- O vacancy near the amorphous Al2O3/β-Ga2O3(-201) interface, 3.4 Å from interface 1 in a-Al2O3, coordinated by 3 Al: TASK (remark: one site in one model; a lower structure may be missing; the same calculation in HSE06 missed its lab check) (+2/0) CTL referenced to the VBM of β-Ga2O3 3.57 eV
- H interstitial near the interface of a-SiO2 and the (-201) face of β-phase Ga2O3, 0.1 Å into the β-Ga2O3 from interface 2, bonded to 1 O at charge +1, bonded to 1 Ga at charge -1: TASK (remark: one site in one model; one charge is only metastable; the H stays a proton, with its electrons on the stack's own atoms; the same calculation in HSE06 missed its lab check) (+1/0) CTL referenced to the VBM of β-Ga2O3 4.99 eV